Simulation summary

interstitial O near the interface of HfO2/SiO2 on Si(001), depth 0.8 Å in Si at interface 1 (top (001) Si face against SiO2), bonded to 2 Si in charge state 0 and to 2 Si in charge state -2 | HSE (remark: one site in one model; the defect moves or rebonds away from this site; not converged with the cell's size; its depth differs with its charge; this method missed its lab check) | transition level above valence band of Si (0/-2): 1.02 eV | transition level below conduction band of Si (0/-2): 0.11 eV | transition level above valence band of amorphous SiO2 (0/-2): 4.89 eV | transition level below conduction band of amorphous SiO2 (0/-2): 2.58 eV | transition level above valence band of amorphous HfO2 (0/-2): 4.22 eV | transition level below conduction band of amorphous HfO2 (0/-2): 1.34 eV
interstitial O near the interface of SiO2 on Si(110), 1.2 Å into the Si from interface 2, bonded to 2 Si at charge 0, bonded to 2 Si at charge -2 | HSE (remark: one site in one model; one charge is only metastable; its rebonding leaves an atom further out short of a bond; this method missed its lab check) | transition level above valence band of Si (0/-2): 2.41 eV | transition level below conduction band of Si (0/-2): -1.28 eV | transition level above valence band of amorphous SiO2 (0/-2): 6.01 eV | transition level below conduction band of amorphous SiO2 (0/-2): 1.47 eV
Si vacancy near the Si4O5N2/Si(001) interface, 7.7 Å into Si from interface 1, 4-fold Si-coordinated site | TASK (remark: one site in one model; the same calculation in HSE06 missed its lab check) | transition level above valence band of Si (-1/-2): 0.88 eV
interstitial H near the Si(001)/HfO2 interface, 0.7 Å into the amorphous HfO2 from interface 1, the upper (001) face of Si against HfO2, bonded to 1 O at charge +1, bonded to 1 Hf + 1 Si at charge -1 | TASK (remark: one site in one model; one charge is only metastable; its rebonding leaves an atom further out short of a bond; its depth differs with its charge; the same calculation in HSE06 missed its lab check) | transition level above valence band of Si (+1/0): 2.32 eV